crystal	symmetry	functional	ΔEf [eV atom⁻¹]
NaFe10Co12Bi2	Pmmm	DFT-r2SCAN	-0.17
Hf2Zr2TiC4N	C2/m	DFT-r2SCAN	-1.21
ScCrO3	Pnma	r²SCAN+U	-3.14
Fe6CoZn	P4/mmm	DFT-r2SCAN	-0.05
NaSnSbO3	P213	DFT-r2SCAN	-1.43
K2Ag2PdTe3	P-4m2	DFT-r2SCAN	-0.54
wurtzite-derived Zn2SbN3	-	r²SCAN+rVV10	-0.01
BeSe	P42/mnm	DFT-HSE06	-0.88